Simulation summary

| Compound | Space group | System | Functional | Remark | ⁴⁷Ti anisotropic hyperfine coupling b (A∥ = a + 2b) [MHz] |
|---|---|---|---|---|---|
| rutile (titanium(IV) oxide) | - | O-site vacancy, charge +1, spin 1/2, about Cs symmetry, nucleus: Ti with 5 O at 1.75 to 1.98 Å, 2.84 Å from the atom with the most spin | r2SCAN on HSE06 geometries | hardly checked against measurements for such a metal; the defect's images may have set the spin's place; its structure isn't quite that of the measured centre; the orbital term is left out, and may be large; in a test radical the isotropic part was over 25% off the all-electron value | -1.02 |
| 4H-carborundum | P6_3mc | C-site vacancy neighboring a substitutional Ti impurity at the Si site, 4H polytype, charge +1, spin 1/2, on the hexagonal site of C and the quasi-cubic site of Si, about Cs symmetry, nucleus: Ti with 3 C at 2.00 to 2.13 Å, part of the defect and with the most spin | r2SCAN on HSE06 geometries | transition-metal guests' couplings missed their lab check; the orbital term is left out, and may be large; in a test radical the isotropic part was over 25% off the all-electron value | 6.03 |